MS2 gives a sheet of MoSSe (remark: doubtful) an electron affinity of 4.42 eV.